crystal, symmetry, system, functional, remark, result
Sr2TiRuO6, #225, "lanthanum on the strontium site, sublattice concentration 1/8", r²SCAN, -, D(E) averaged from about 0.4 eV below to about 0.4 eV above E_F 0.191 states/eV per atom; degree of spin polarisation around E_F -93.96 %; net magnetic moment of the simulation cell (spin only) 7 μ_B; maximum site-projected spin moment 1.108 μ_B
Y3Sc2, #166, "neutral scandium vacancy defect, 35-site supercell", r²SCAN, -, D(E) averaged from about 0.4 eV below to about 0.4 eV above E_F 1.642 states/eV per atom
Fe3PtNi4, #166, "neutral antisite platinum on the iron sublattice, 32-site supercell", PBEsol, -, D(E) averaged from about 0.4 eV below to about 0.4 eV above E_F 1.073 states/eV per atom; degree of spin polarisation around E_F -48.86 %; maximum site-projected spin moment 2.667 μ_B
anti-CdI2-type Ti2O, #164, -, GFN1-xTB (tight binding), -, D(E) averaged from about 0.4 eV below to about 0.4 eV above E_F 2.732 states/eV per atom
Pd2P, P31m, "neutral Pd vacancy (4-fold site), 27-atom cell", HSE06, -, D(E) averaged from about 0.4 eV below to about 0.4 eV above E_F 0.408 states/eV per atom
SrRhCoO6, #149, "neutral strontium self-interstitial, 27-site supercell", r²SCAN, "doubtful: the average over energy may be far from the value at the Fermi level itself, and can even change the other way", D(E) averaged from about 0.4 eV below to about 0.4 eV above E_F 0.538 states/eV per atom; degree of spin polarisation around E_F -32.55 %
PtAu5Cu6, #71, -, HISS, -, D(E) averaged from about 0.4 eV below to about 0.4 eV above E_F 0.181 states/eV per atom
HfTi5AlC3, R3m, "Nb substituting for Hf, 1 in 4", TASK, -, D(E) averaged from about 0.4 eV below to about 0.4 eV above E_F 0.426 states/eV per atom
La2AgBi, #123, "neutral lanthanum vacancy defect, 32-site supercell", r2SCAN+SOC, -, D(E) averaged from about 0.4 eV below to about 0.4 eV above E_F 0.809 states/eV per atom
HfZrV4, #216, "neutral vanadium vacancy defect, 24-site supercell", HSE06, -, D(E) averaged from about 0.4 eV below to about 0.4 eV above E_F 1.347 states/eV per atom
Fe5Ga3, #65, "ruthenium on the iron site (site 1 of 3), with 10% ruthenium", PBEsol, -, D(E) averaged from about 0.4 eV below to about 0.4 eV above E_F 0.845 states/eV per atom; degree of spin polarisation around E_F -55.79 %; net magnetic moment of the simulation cell (spin only) 18.83 μ_B; maximum site-projected spin moment 2.158 μ_B
PtSeTe, #12, "antimony on the selenium site (site 2 of 2), sublattice concentration 1/12", TM, -, D(E) averaged from about 0.4 eV below to about 0.4 eV above E_F 0.319 states/eV per atom
B7N5P2, R3m, "Te substituting for P (site 1 of 2), 16.7% Te", r²SCAN, -, D(E) averaged from about 0.4 eV below to about 0.4 eV above E_F 0.081 states/eV per atom
Ag2GaGeTe4, #82, -, PBEsol, -, D(E) averaged from about 0.4 eV below to about 0.4 eV above E_F 0.313 states/eV per atom
TaRuCu3Pt, #160, -, r²SCAN, -, D(E) averaged from about 0.4 eV below to about 0.4 eV above E_F 0.791 states/eV per atom; Voigt–Reuss–Hill shear modulus 70.60 GPa; Hill-averaged Young's modulus 192.3 GPa; largest normal-mode wavenumber at the simulation cell's Brillouin-zone center 382.5 cm⁻¹; polycrystalline Poisson's ratio ν (Hill average) 0.362; isotropic aggregate V_P 4.875 km s⁻¹
Rh8Al7Sb, Cmmm, middle pair, HSEsol, -, D(E) averaged from about 0.4 eV below to about 0.4 eV above E_F 0.216 states/eV per atom
Nb2Pd9In, #123, "zinc on the palladium site (site 4 of 4), sublattice concentration 1/18", OFR2, -, D(E) averaged from about 0.4 eV below to about 0.4 eV above E_F 0.786 states/eV per atom
TaWS2Se2, #160, "bromine on the selenium site (next to 3 W), sublattice concentration 1/8", TM, "doubtful: the average over energy may be far from the value at the Fermi level itself, and can even change the other way", D(E) averaged from about 0.4 eV below to about 0.4 eV above E_F 0.387 states/eV per atom
Ba2SrZn, P4/mmm, "neutral Zn interstitial, 32-atom cell", LDA, -, D(E) averaged from about 0.4 eV below to about 0.4 eV above E_F 0.934 states/eV per atom
Sc3Pd12Sb, #123, -, SG4, -, D(E) averaged from about 0.4 eV below to about 0.4 eV above E_F 0.564 states/eV per atom
Rb2NaNbOF5, I4mm, -, vdW-DF3-opt1, "doubtful: the average over energy may be far from the value at the Fermi level itself, and can even change the other way", D(E) averaged from about 0.4 eV below to about 0.4 eV above E_F 0.287 states/eV per atom
Na2RuF6, #162, "magnesium on the sodium site, sublattice concentration 1/6", HSE06, -, D(E) averaged from about 0.4 eV below to about 0.4 eV above E_F 0.154 states/eV per atom; degree of spin polarisation around E_F -100 %; net magnetic moment of the simulation cell (spin only) 5 μ_B; maximum site-projected spin moment 1.154 μ_B
Ba2GaAl4Si3, #115, -, optB86b-vdW, -, D(E) averaged from about 0.4 eV below to about 0.4 eV above E_F 0.370 states/eV per atom
ZrTiAs, #139, -, HSEsol, -, D(E) averaged from about 0.4 eV below to about 0.4 eV above E_F 0.419 states/eV per atom
CuGePSe, #160, -, PBEsol, -, D(E) averaged from about 0.4 eV below to about 0.4 eV above E_F 0.214 states/eV per atom
Sr3MgO, #221, "boron on the oxygen site, sublattice concentration 1/8", r²SCAN, -, D(E) averaged from about 0.4 eV below to about 0.4 eV above E_F 0.782 states/eV per atom
NbSe2, #194, "silicon on the selenium site (site 2 of 2), sublattice concentration 1/32", TM, -, D(E) averaged from about 0.4 eV below to about 0.4 eV above E_F 0.572 states/eV per atom
V5P3, #193, -, r2SCAN+D3(BJ), -, D(E) averaged from about 0.4 eV below to about 0.4 eV above E_F 0.804 states/eV per atom
Co4ZrNbGe4, #65, -, r²SCAN, -, D(E) averaged from about 0.4 eV below to about 0.4 eV above E_F 0.615 states/eV per atom; Voigt–Reuss–Hill shear modulus 87.82 GPa; Hill-averaged Young's modulus 227.4 GPa; enthalpy of mixing ΔH_mix from the I4/mmm end members Co2ZrGe2 and Co2NbGe2 1.231 meV/atom; polycrystalline Poisson's ratio ν (Hill average) 0.295; isotropic aggregate V_P 5.990 km s⁻¹
Y6Si2SbTe3, #2, "indium on the silicon site, sublattice concentration 1/6", PBEsol, -, D(E) averaged from about 0.4 eV below to about 0.4 eV above E_F 0.306 states/eV per atom
Pt2Ni2GeSi, #99, "neutral antisite nickel on the platinum sublattice (next to 1 Ge, 4 Ni, 4 Pt and 4 Si), 24-site supercell", mBEEF, -, D(E) averaged from about 0.4 eV below to about 0.4 eV above E_F 0.225 states/eV per atom
Nb3Te, Pm-3n, "Li substituting for Nb, 16.7% Li", WC, -, D(E) averaged from about 0.4 eV below to about 0.4 eV above E_F 0.696 states/eV per atom